Within r2SCAN+rVV10, Sr2LaY2Se4I2 in I4mm is found to have an energy width ΔE of the transparent range above the lowest plasmon resonance of 0.00 eV, a photon-energy span of the hyperbolic band of 0.96 eV, a C* value in CIELAB colour space of 32, a lightness index L* of 37, a CIE a* of 32 and a yellowness (b*) of 4.